Computed values

BaSrHf₂O₆ [P4/mmm], at 5 gigapascals; GGA-PBE; average volume per atom: 14 Å³ per atom
Al5P2As3 [R3m], +0.5% biaxial strain in the (0001) plane; PET-OMat-S (machine-learned potential); average volume per atom: 23 Å³ per atom
Ag₃Cu₃SnSb [Pmm2]; GGA-PBEsol; distance from silver to the furthest atom in its first coordination sphere: 3.064 Å
BaSrZr2O6 [Amm2], +2% biaxial strain in the (001) plane, other dimensions held; GGA-PBEsol; strain energy Es: 12.47 meV atom⁻¹; average of the two in-plane principal stresses (tension taken as positive): 6.937 GPa
Zn₂HfSnO₆ [R3], biaxial ε∥ = +0.8%, (11-20) plane; GGA-PBEsol (remark: doubtful); directionally averaged hole effective mass (harmonic mean): 4.667 m0
cubic V₃Si, at 8 gigapascals; GGA-PBEsol; near-Fermi-level density of states (DOS, window half-width ≈ 0.2 eV): 1.486 states/eV per atom
Sr2HfZrO6 [I4/m], +1.6% biaxial strain in the (001) plane, other dimensions held; GGA-PBEsol; electron effective mass: 0.64 m0
CaCN₂ [R-3m], +1% biaxial strain parallel to (0001), zero out-of-plane strain; r2SCAN meta-GGA; computed bandgap energy: 3.9 eV